Computed values

tetragonal Lu15O64V16Y [No. 119] by r²SCAN => magnetic moment 0.00 μB per atom
monoclinic Ca3MoO6 [No. 14] by HSEsol => volume 12.4 Å³ per atom
Al2BiAs [I-42d] by r2SCAN+rVV10 => shear modulus 34 GPa, Young's modulus 86 GPa
tetragonal Ba3Hf2Se7 [No. 139] by r²SCAN => bulk modulus 56 GPa